crystal; symmetry; system; theory; remark; result
Cu3Au-type La₃In; -; -; r2SCAN+rVV10; -; energy of formation -0.4 eV per atom
tetragonal Te4 Ti5; I4/m; (110) slab; RPBE; on (110), next to Ti; "barrier to splitting gaseous NH3 in RPBE 1.10 eV; barrier to splitting adsorbed NH3 in RPBE 1.72 eV; transition-state energy for splitting NH3 in RPBE 1.097 eV"